1. Pd2MgNiO4 (C2/m): PBE mean distance d_avg of the 6 nearest atoms from the Mg site 2.032 Å
2. Mg2Sn2S3Se (Cm): PBEsol mean distance d_avg of the 6 nearest atoms from the Mg site 2.668 Å